compound; symmetry; case; functional; remark; result
InGa2N3; Cm; +2% biaxial strain in the (100) plane; GGA-PBE; -; mean electron mass 0.05 m_e
cubic CsO4Cl; F-43m; +0.5% uniaxial strain along [110]; LDA; doubtful; hole mass (harmonic mean over directions) 2.631 m_e